DFT results

Task: estimate the r2SCAN result for Al<sub>3</sub>Au<sub>3</sub>Sr [P2<sub>1</sub>/m, no. 11].
Answer: Drude plasma energy ħΩ_p 4.61 eV, Fermi velocity v<sub>F</sub> (rms) 6.83 ×10⁵ m/s, resistivity–mean free path product (ρλ) 17.0 ×10⁻¹⁶ Ω m², plasma frequency along the direction where it is lowest 2.84 eV, max. plasma freq. 5.69 eV and ρλ along the most favorable axis 11.8 ×10⁻¹⁶ Ω m²

Task: estimate the r2SCAN result for PdZr<sub>3</sub>N [Cmcm, no. 63].
Answer: Drude plasma energy ħΩ_p 3.37 eV, Fermi velocity v<sub>F</sub> (rms) 3.82 ×10⁵ m/s, resistivity–mean free path product (ρλ) 17.2 ×10⁻¹⁶ Ω m², plasma frequency along the direction where it is lowest 2.90 eV, max. plasma freq. 3.74 eV and ρλ along the most favorable axis 14.7 ×10⁻¹⁶ Ω m²

Task: estimate the r2SCAN result for GaZr<sub>4</sub>C<sub>2</sub>P [P-6m2, no. 187].
Answer: Drude plasma energy ħΩ_p 3.75 eV, Fermi velocity v<sub>F</sub> (rms) 5.14 ×10⁵ m/s, resistivity–mean free path product (ρλ) 18.2 ×10⁻¹⁶ Ω m², plasma frequency along the direction where it is lowest 1.41 eV, max. plasma freq. 4.48 eV and ρλ along the most favorable axis 12.7 ×10⁻¹⁶ Ω m²

Task: estimate the r2SCAN result for Ru<sub>5</sub>WZr<sub>2</sub>B<sub>2</sub> [P4/mbm, no. 127].
Answer: Drude plasma energy ħΩ_p 2.33 eV, Fermi velocity v<sub>F</sub> (rms) 3.66 ×10⁵ m/s, resistivity–mean free path product (ρλ) 36.7 ×10⁻¹⁶ Ω m², plasma frequency along the direction where it is lowest 2.07 eV, max. plasma freq. 2.77 eV and ρλ along the most favorable axis 25.9 ×10⁻¹⁶ Ω m²

Q: What does r2SCAN give for La3In2Ga [P-3m1]?
A: The Drude plasma energy ħΩ_p is 3.19 eV, the Fermi velocity v<sub>F</sub> (rms) is 5.15 ×10⁵ m/s, the resistivity–mean free path product (ρλ) is 29.4 ×10⁻¹⁶ Ω m², the plasma frequency along the direction where it is lowest is 3.14 eV, the max. plasma freq. is 3.27 eV and the ρλ along the most favorable axis is 29.3 ×10⁻¹⁶ Ω m².

Q: What does r2SCAN give for Al<sub>4</sub>InLa<sub>5</sub> [P4/mmm, no. 123]?
A: The Drude plasma energy ħΩ_p is 2.90 eV, the Fermi velocity v<sub>F</sub> (rms) is 5.43 ×10⁵ m/s, the resistivity–mean free path product (ρλ) is 38.9 ×10⁻¹⁶ Ω m², the plasma frequency along the direction where it is lowest is 2.58 eV, the max. plasma freq. is 3.04 eV and the ρλ along the most favorable axis is 33.8 ×10⁻¹⁶ Ω m².

Q: What does r2SCAN give for La<sub>6</sub>Si<sub>2</sub>Sb [Immm, no. 71]?
A: The Drude plasma energy ħΩ_p is 1.62 eV, the Fermi velocity v<sub>F</sub> (rms) is 2.09 ×10⁵ m/s, the resistivity–mean free path product (ρλ) is 42.1 ×10⁻¹⁶ Ω m², the plasma frequency along the direction where it is lowest is 1.53 eV, the max. plasma freq. is 1.71 eV and the ρλ along the most favorable axis is 37.9 ×10⁻¹⁶ Ω m².

Task: estimate the r2SCAN result for Al<sub>2</sub>Pt<sub>8</sub>Nb [C2/m, no. 12].
Answer: Drude plasma energy ħΩ_p 2.99 eV, Fermi velocity v<sub>F</sub> (rms) 2.92 ×10⁵ m/s, resistivity–mean free path product (ρλ) 18.0 ×10⁻¹⁶ Ω m², plasma frequency along the direction where it is lowest 2.43 eV, max. plasma freq. 3.29 eV and ρλ along the most favorable axis 15.2 ×10⁻¹⁶ Ω m²

Task: estimate the r2SCAN+rVV10 result for La6NiOs2Br3 [C2/m].
Answer: Drude plasma energy ħΩ_p 2.44 eV, Fermi velocity v<sub>F</sub> (rms) 4.11 ×10⁵ m/s, resistivity–mean free path product (ρλ) 36.4 ×10⁻¹⁶ Ω m², plasma frequency along the direction where it is lowest 0.77 eV, max. plasma freq. 2.95 eV and ρλ along the most favorable axis 25.2 ×10⁻¹⁶ Ω m²

Task: estimate the r2SCAN result for Cu<sub>6</sub>Y<sub>2</sub>Ca [P6/mmm, no. 191].
Answer: Drude plasma energy ħΩ_p 4.44 eV, Fermi velocity v<sub>F</sub> (rms) 4.81 ×10⁵ m/s, resistivity–mean free path product (ρλ) 13.5 ×10⁻¹⁶ Ω m², plasma frequency along the direction where it is lowest 4.13 eV, max. plasma freq. 4.59 eV and ρλ along the most favorable axis 13.4 ×10⁻¹⁶ Ω m²

Q: What does r2SCAN give for In<sub>5</sub>Au<sub>2</sub>Sr [Immm, no. 71]?
A: The Drude plasma energy ħΩ_p is 4.80 eV, the Fermi velocity v<sub>F</sub> (rms) is 8.20 ×10⁵ m/s, the resistivity–mean free path product (ρλ) is 18.3 ×10⁻¹⁶ Ω m², the plasma frequency along the direction where it is lowest is 4.30 eV, the max. plasma freq. is 5.61 eV and the ρλ along the most favorable axis is 13.7 ×10⁻¹⁶ Ω m².

Task: estimate the r2SCAN result for GaRhTa [P-62m, no. 189].
Answer: Drude plasma energy ħΩ_p 3.11 eV, Fermi velocity v<sub>F</sub> (rms) 3.23 ×10⁵ m/s, resistivity–mean free path product (ρλ) 19.3 ×10⁻¹⁶ Ω m², plasma frequency along the direction where it is lowest 2.23 eV, max. plasma freq. 4.36 eV and ρλ along the most favorable axis 10.9 ×10⁻¹⁶ Ω m²

Q: What does r2SCAN give for Al<sub>3</sub>Mg<sub>2</sub>B<sub>10</sub> [P6/mmm, no. 191]?
A: The Drude plasma energy ħΩ_p is 6.14 eV, the Fermi velocity v<sub>F</sub> (rms) is 12.2 ×10⁵ m/s, the resistivity–mean free path product (ρλ) is 16.8 ×10⁻¹⁶ Ω m², the plasma frequency along the direction where it is lowest is 4.59 eV, the max. plasma freq. is 6.78 eV and the ρλ along the most favorable axis is 14.3 ×10⁻¹⁶ Ω m².

Task: estimate the r2SCAN result for CoNbTi<sub>3</sub> [C2/m, no. 12].
Answer: Drude plasma energy ħΩ_p 3.19 eV, Fermi velocity v<sub>F</sub> (rms) 2.49 ×10⁵ m/s, resistivity–mean free path product (ρλ) 13.1 ×10⁻¹⁶ Ω m², plasma frequency along the direction where it is lowest 2.34 eV, max. plasma freq. 4.28 eV and ρλ along the most favorable axis 7.73 ×10⁻¹⁶ Ω m²

Task: estimate the r2SCAN result for Hf2ZrTaN4 [P2/m].
Answer: Drude plasma energy ħΩ_p 7.71 eV, Fermi velocity v<sub>F</sub> (rms) 8.78 ×10⁵ m/s, resistivity–mean free path product (ρλ) 7.56 ×10⁻¹⁶ Ω m², plasma frequency along the direction where it is lowest 6.72 eV, max. plasma freq. 8.46 eV and ρλ along the most favorable axis 6.47 ×10⁻¹⁶ Ω m²

Task: estimate the r2SCAN result for Al<sub>2</sub>Pt<sub>9</sub>Mn [P4/mmm, no. 123].
Answer: Drude plasma energy ħΩ_p 4.55 eV, Fermi velocity v<sub>F</sub> (rms) 3.88 ×10⁵ m/s, resistivity–mean free path product (ρλ) 10.2 ×10⁻¹⁶ Ω m², plasma frequency along the direction where it is lowest 3.89 eV, max. plasma freq. 4.85 eV and ρλ along the most favorable axis 9.13 ×10⁻¹⁶ Ω m²

Task: estimate the r2SCAN result for InPd<sub>8</sub>Mn<sub>2</sub> [C2/m, no. 12].
Answer: Drude plasma energy ħΩ_p 3.78 eV, Fermi velocity v<sub>F</sub> (rms) 5.32 ×10⁵ m/s, resistivity–mean free path product (ρλ) 20.1 ×10⁻¹⁶ Ω m², plasma frequency along the direction where it is lowest 3.26 eV, max. plasma freq. 4.22 eV and ρλ along the most favorable axis 16.4 ×10⁻¹⁶ Ω m²

Task: estimate the r2SCAN result for NiMnTa [Imma, no. 74].
Answer: Drude plasma energy ħΩ_p 2.60 eV, Fermi velocity v<sub>F</sub> (rms) 1.86 ×10⁵ m/s, resistivity–mean free path product (ρλ) 14.8 ×10⁻¹⁶ Ω m², plasma frequency along the direction where it is lowest 2.18 eV, max. plasma freq. 2.83 eV and ρλ along the most favorable axis 12.5 ×10⁻¹⁶ Ω m²

Task: estimate the r2SCAN result for Ni<sub>6</sub>HfSi<sub>4</sub> [P-6m2, no. 187].
Answer: Drude plasma energy ħΩ_p 3.15 eV, Fermi velocity v<sub>F</sub> (rms) 2.44 ×10⁵ m/s, resistivity–mean free path product (ρλ) 15.0 ×10⁻¹⁶ Ω m², plasma frequency along the direction where it is lowest 2.92 eV, max. plasma freq. 3.57 eV and ρλ along the most favorable axis 11.5 ×10⁻¹⁶ Ω m²

Q: What does r2SCAN+rVV10 give for Cs<sub>12</sub>O<sub>3</sub>Cl<sub>5</sub> [P-62m, no. 189]?
A: The Drude plasma energy ħΩ_p is 0.61 eV, the Fermi velocity v<sub>F</sub> (rms) is 2.07 ×10⁵ m/s, the resistivity–mean free path product (ρλ) is 423 ×10⁻¹⁶ Ω m², the plasma frequency along the direction where it is lowest is 0.58 eV, the max. plasma freq. is 0.67 eV and the ρλ along the most favorable axis is 253 ×10⁻¹⁶ Ω m².

Q: What does r2SCAN give for Sr4Pd3Si [Pmm2]?
A: The Drude plasma energy ħΩ_p is 2.79 eV, the Fermi velocity v<sub>F</sub> (rms) is 4.43 ×10⁵ m/s, the resistivity–mean free path product (ρλ) is 31.5 ×10⁻¹⁶ Ω m², the plasma frequency along the direction where it is lowest is 1.38 eV, the max. plasma freq. is 3.87 eV and the ρλ along the most favorable axis is 17.6 ×10⁻¹⁶ Ω m².

Q: What does r2SCAN+rVV10 give for La4RhTe2Se [P2/m]?
A: The Drude plasma energy ħΩ_p is 2.23 eV, the Fermi velocity v<sub>F</sub> (rms) is 2.90 ×10⁵ m/s, the resistivity–mean free path product (ρλ) is 30.4 ×10⁻¹⁶ Ω m², the plasma frequency along the direction where it is lowest is 1.63 eV, the max. plasma freq. is 2.69 eV and the ρλ along the most favorable axis is 21.3 ×10⁻¹⁶ Ω m².

Task: estimate the r2SCAN+rVV10 result for SnPdBaSb [Cmcm, no. 63].
Answer: Drude plasma energy ħΩ_p 3.70 eV, Fermi velocity v<sub>F</sub> (rms) 5.97 ×10⁵ m/s, resistivity–mean free path product (ρλ) 23.2 ×10⁻¹⁶ Ω m², plasma frequency along the direction where it is lowest 2.43 eV, max. plasma freq. 4.35 eV and ρλ along the most favorable axis 17.4 ×10⁻¹⁶ Ω m²

Q: What does r2SCAN give for Y3PdPt2InSn2 [Amm2]?
A: The Drude plasma energy ħΩ_p is 3.61 eV, the Fermi velocity v<sub>F</sub> (rms) is 5.44 ×10⁵ m/s, the resistivity–mean free path product (ρλ) is 21.2 ×10⁻¹⁶ Ω m², the plasma frequency along the direction where it is lowest is 2.51 eV, the max. plasma freq. is 5.08 eV and the ρλ along the most favorable axis is 11.1 ×10⁻¹⁶ Ω m².